Simulation summary

Task: estimate the r2SCAN on r2SCAN+rVV10 geometries result for a free-standing HfO2 slab (parent phase: tetragonal P42/nmc, orientation: (001), cation layers: 2) (orientation given in the axes of a 3.6 × 3.6 × 5.2 Å cell, both faces clean, constrained to its original symmetry) (remark: not checked against measurements; keeps its phase only while its symmetry is held).
Answer: E_surf (mean of both faces) 1.38 J/m², ΔE_tot w.r.t. the bulk P21/c phase 1239.3 meV per cation and absolute vacuum-level difference between the two surfaces 0.00 eV